Calculations on O-site Br (BrO) (4-fold site) in monoclinic YNbO4 (1 out of 16) with SevenNet-0 (machine-learned potential) yield a substitution energy E_sub of 4.6 eV.
With AM05, we obtain for Ta substituting for Ti in TiWPt2Si4 (space group P4/mmm) (1 in 4) a density of states within about 0.4 eV of the Fermi energy of 0.476 states/eV per atom.
Calculations on a sheet of SbAt3 (space group R-3) (3 layers) with HSE03 yield a calculated min. direct gap of 1.849 eV.
Calculations on In2 S4 Sr1 (space group I422, #97) with DFT (PBEsol) yield an onset energy of strong light absorption (abs. coeff. 10/μm) of 3.010 eV, a R(589 nm) of 23.63 %, a RI at 589 nm of 2.892, an optical extinction coefficient at a wavelength of 589 nm of 0.001, a RI at 193 nm of 2.017 and an optical extinction coefficient at a wavelength of 193 nm of 2.273.
Calculations on the (110) face of Cu1 Hf4 Zn3 (space group P4/mmm, #123) (film thickness 6.8 Å) with r2SCAN+D3(BJ) yield a work function Φ of 4.3 eV.
Calculations on Cd3Zn2S3Te2 (space group Cm) with LAK yield a calculated width of the largest electronic gap close to EF of 0.551 eV and a calculated energy separation between the highest filled and lowest empty states of 0.551 eV.
Calculations on the (100) surface of NbRu3 (space group I4/mmm) (7.7 Å film) with optB88-vdW yield a work function Φ of 4.6 eV.
Calculations on the (100) face of Ag3 Pd1 (space group Pmmn, #59) (film thickness 11.6 Å) with r2SCAN+SOC yield a density of states within about 0.2 eV of the Fermi energy of 0.260 states/eV per atom.
With DFT (r2SCAN), we obtain for the (010) face of As1 S2 Sn6 Te3 (space group C2/m, #12) (film thickness 6.4 Å) a calculated band gap of 0.0 eV.
With SCAN+rVV10, we obtain for Br4 Cl2 Re1 Tl2 (space group C2/m, #12) (remark: not the ground state) a calculated band gap of 1.4 eV.
With r2SCAN+SOC, we obtain for a neutral Ge-on-N antisite defect (GeN) in Ge1 N1 Ta3 (space group Cmcm, #63) (30-atom host supercell) a density of states within about 0.4 eV of the Fermi energy of 0.403 states/eV per atom.
With PET-OMat-S (machine-learned potential), we obtain for Rb-site Ba (BaRb) in Br6 La1 Rb1 Tl2 (space group R3, #146) (1 out of 4) a substitution energy E_sub of -0.9 eV.
With hybrid DFT (HSE06), we obtain for the (11-20) face of F6 Fe1 Li1 Ra1 (space group P312, #149) (film thickness 8.0 Å) an ionisation energy of 8.6 eV.
Calculations on Zr-site Co (CoZr) in AlB2-type ZrB2 (1 out of 8) with DFT-LDA yield a substitution energy E_sub of 4.8 eV.
Calculations on the (001) surface of YNi4As2 (space group P42/mnm) (3.7 Å film) with SOGGA (remark: doubtful: it includes the strain energy of another functional's geometry) yield a surface energy of 1.8 J/m2.
Calculations on the (110) face of Ag2 Br1 Cl1 (space group I-42d, #122) (film thickness 8.5 Å) with DFT (r2SCAN) yield a surface energy of 0.1 J/m2.
With DFT (PBEsol), we obtain for the (001) face of Li1 O2 (space group Pa-3, #205) (film thickness 9.6 Å) an ionisation energy of 4.6 eV.
With DFT (r2SCAN), we obtain for Si-site Ga (GaSi) in As4 Ge1 Si1 Zn2 (space group I-42m, #121) (1 out of 4) a substitution energy E_sub of -0.3 eV.
Calculations on Hf-site W (WHf) (14-fold site) in B1 Ge2 Hf6 (space group P31m, #157) (1 out of 18) with r2SCAN+D3(BJ)-ATM yield a substitution energy E_sub of 0.4 eV.
Calculations on Si-site In (InSi) in Ag4 O4 Si1 (space group P42/n, #86) (1 out of 4) with DFT (r2SCAN) yield a lattice parameter a of 7.598 Å, a cell length c of 4.640 Å, an average distance from the impurity site to the 4 nearest atoms of 2.051 Å and a per-atom volume change ΔV/V0 of 2.400 %.
Calculations on Sn-site Sb (SbSn) in Ge1 O8 Si2 Sn1 (space group P2/m, #10) (1 out of 4) with DFT (PBEsol) yield a substitution energy E_sub of 2.5 eV.
With HSEsol, we obtain for the (10-10) face of Ge2 Pd3 Si1 Ti3 (space group P-62m, #189) (film thickness 11.3 Å) (remark: doubtful: it includes the strain energy of another functional's geometry) a surface energy of 2.3 J/m2.
Calculations on Hg-site Ga (GaHg) in Cd2 Hg1 S2 Se1 (space group Cmc21, #36) (1 out of 6) with TASK yield a calculated width of the largest electronic gap close to EF of 1.634 eV and a calculated energy separation between the highest filled and lowest empty states of 0.000 eV.
Calculations on Se-site W (WSe) (site 1 of 2) in γ-GaSe (1 out of 14) with rVV10 yield a net spin magnetic moment per cell of 2 μ_B and a largest local magnetic moment (spin contribution) of 1.482 μ_B.